We ran optPBE-vdW on CsFeGaF6 (P312) and found that its largest spin moment on one atom is 3.650 μB.

When VRuGa(100) (I4mm) (film thickness 10.5 Å) is calculated with r²SCAN+SOC (remark: doubtful: it includes the strain energy of another functional's geometry), the surface energy is 2.43 J/m2.

We ran HSE06 on a neutral Al-on-As antisite (next to 1 Al and 3 In) in In3GaAl2As6 (Cm) (36-atom cell) and found that its theoretical gap between filled and empty levels is 0.000 eV.

When Mg2Hf3TiO10 (Cm) is calculated with PBEsol (remark: doubtful), the hole mass (harmonic mean over directions) is 1.048 m_e.

When a Cu atom occupying a Si lattice site (CuSi) in thortveitite-type Y2Si2O7 (site fraction 1/6) is calculated with r2SCAN, the substitution energy is 10.54 eV.

When a 2D slab of SiP (R3m) (2-layer-thick film) is calculated with rVV10, the electron affinity is 4.58 eV.

We ran vdW-DF-C09 on Pt substituting for Ni (site 3 of 3) in PdNi5 (P-3m1) (5% Pt) and found that its density of states within about 0.4 eV of the Fermi level is 1.509 states/eV per atom, its spin polarisation near the Fermi level is -62.57 %, its net spin moment of the cell is 13.94 μB and its largest spin moment on one atom is 0.721 μB.

We ran r²SCAN+SOC on a neutral missing Al atom (VAl) in Sc2Ga2Al (P4/mbm) (30-atom host supercell) and found that its density of states within about 0.4 eV of the Fermi level is 0.478 states/eV per atom.

When neutral antisite S on the W sublattice (SW) in WMoSSe3 (P21/m) (24-atom host supercell) is calculated with HSE06+D3(BJ), the theoretical gap between filled and empty levels is 0.000 eV.

When Co3In2O8(110) (C2/m) (film thickness 4.9 Å) is calculated with HISS (remark: doubtful: this k-mesh is coarse for a metal), the electron affinity is 6.01 eV.

When Zr3Ti3Ge2P (P-62m) is calculated with LAK (remark: doubtful: it includes the strain energy of another functional's geometry), the formation energy is -0.94 eV/atom.

We ran r²SCAN+rVV10 on a 2D slab of In3GaSe4 (Cm) (2-layer-thick film) (remark: doubtful) and found that its ionization potential is 5.76 eV.